{"formula": "Sc5NiCu4", "sg": "P4/mmm", "case": "(110) surface, ending in Sc5NiCu4 over Sc5NiCu4", "xc": "r2SCAN", "surface relaxation Δz of the outer Ni atoms (relative to the slab center, outward positive) [Å]": -0.33, "surface relaxation Δz of the outer Cu atoms (relative to the slab center, outward positive) [Å]": -0.24}
{"formula": "Cd1 Pt3 (021) surface", "sg": "No. 65", "case": "outermost layer Cd1 Pt3, subsurface Cd1 Pt3", "xc": "r2SCAN", "surface relaxation Δz of the outer Pt atoms (relative to the slab center, outward positive) [Å]": -0.09, "surface relaxation Δz of the outer Cd atoms (relative to the slab center, outward positive) [Å]": 0.42}
{"formula": "Bi3 Ga1 S6 (010) surface", "sg": "No. 36", "case": "outermost layer 2 S, subsurface S", "xc": "r2SCAN+rVV10", "surface relaxation Δz of the outer S atoms (relative to the slab center, outward positive) [Å]": 0.06}
{"formula": "eta-AuSn4 (010) surface", "sg": "No. 68", "case": "outermost layer 2 Sn, subsurface Au", "xc": "r2SCAN", "surface relaxation Δz of the outer Sn atoms (relative to the slab center, outward positive) [Å]": -0.12}
{"formula": "Pt2 S4 Sr1 (010) surface", "sg": "No. 11", "case": "outermost layer a half-occupied layer of PtS2, subsurface SrPtS2, PtS2 and SrPtS2", "xc": "r2SCAN", "surface relaxation Δz of the outer Pt atoms (relative to the slab center, outward positive) [Å]": -0.43}
{"formula": "As2 Ba1 Ga2 (121) surface", "sg": "No. 14", "case": "outermost layer Ga, subsurface Ga and BaGaAs", "xc": "r2SCAN+rVV10", "surface relaxation Δz of the outer Ga atoms (relative to the slab center, outward positive) [Å]": -0.56}
{"formula": "La5 Pb3 (10-10) surface", "sg": "No. 193", "case": "outermost layer Pb, subsurface La", "xc": "r2SCAN", "surface relaxation Δz of the outer Pb atoms (relative to the slab center, outward positive) [Å]": -0.08}
{"formula": "Na1 Se2 V1 (10-14) surface", "sg": "No. 166", "case": "outermost layer Se, subsurface NaV", "xc": "r2SCAN", "surface relaxation Δz of the outer Se atoms (relative to the slab center, outward positive) [Å]": 0.17}